Simulation summary

Compound	Space group	Case	experiment	Method	Remark	Result
Eu1 N1 P1 Sn1	P3m1	-	-	DFT (PBE)	doubtful	spin polarisation near the Fermi level 71.30 %
Co3 Ge2 Si1 Ti3	P-62m	-	-	DFT-LDA	-	spin polarisation near the Fermi level 4.65 %; largest atomic spin magnetic moment 0.128 μB
Hf1 Nb2 O8 V1	Cmmm	+1.6% uniaxial strain along [001], other dimensions held	-	r2SCAN meta-GGA	-	spin polarisation near the Fermi level 89.10 %; largest atomic spin magnetic moment 1.913 μB
BaCaMn2Bi4	P4mm	-	-	DFT (PBEsol)	not the ground state	spin polarisation near the Fermi level -15.27 %; largest atomic spin magnetic moment 3.638 μB
Mn2 P1	P-62m	spins ferromagnetic	Mn2 P1 (hexagonal, P-62m): ordered moment 0.02 μB (for Mn, 4.2 K, Mn I site)	DFT-LDA	-	spin polarisation near the Fermi level 26.41 %; largest atomic spin magnetic moment 2.350 μB
Ag3 Co3 Fe2	P4mm	+1.2% uniaxial strain along [100]	-	DFT (PBE)	doubtful	spin polarisation near the Fermi level -52.19 %
O6 Ru1 Sr2 Ti1	I4/m	-	-	DFT (PBE)	-	spin polarisation near the Fermi level -79.63 %
Cr3 O8 Sn1	C2/m	+1.5% biaxial strain in the (001) plane	-	DFT-LDA	doubtful: the average over energy may be far from the value at the Fermi level itself, and can even change the other way	spin polarisation near the Fermi level 88.05 %
Cd2 Dy4 Li1 Re1	R-3m	-	-	DFT (PBEsol)	-	spin polarisation near the Fermi level -75.33 %; largest atomic spin magnetic moment 4.762 μB
HfVO4	P21/c	+1.6% uniaxial strain along [010]	-	DFT (PBEsol)	doubtful: the average over energy may be far from the value at the Fermi level itself, and can even change the other way	spin polarisation near the Fermi level 95.67 %
Co2 Li1 O4	P2/m	+1.5% uniaxial strain along [010], other dimensions held	-	DFT (PBE)	-	spin polarisation near the Fermi level -88.33 %; largest atomic spin magnetic moment 0.443 μB; tension-positive uniaxial stress 4.698 GPa
C1 Fe3	Pnma	+1.5% biaxial strain in the (100) plane, other dimensions held	-	DFT (PBEsol)	-	spin polarisation near the Fermi level -13.80 %; largest atomic spin magnetic moment 1.833 μB
Fe3 Pd1	Fm-3m	-	-	DFT (PBEsol)	doubtful	spin polarisation near the Fermi level -70.18 %
Ba2 Mo1 Ni1 Se6	Fm-3m	at 6 GPa	-	DFT (PBE)	doubtful	spin polarisation near the Fermi level 19.90 %; largest atomic spin magnetic moment 0.965 μB
Hf2VN3	I4/mmm	-	-	r2SCAN meta-GGA	-	spin polarisation near the Fermi level 36.03 %; largest atomic spin magnetic moment 1.997 μB
Ca1 Co4 O8	R-3m	+1% uniaxial strain along [0001]	-	DFT (PBE)	doubtful: the average over energy may be far from the value at the Fermi level itself, and can even change the other way	spin polarisation near the Fermi level -62.20 %